{"formula": "rhombohedral Mn₃SnTe₄", "sg": "R3̄m", "xc": "r²SCAN+rVV10", "density [g/cc]": 6.34, "E_coh [eV per atom]": 3.44}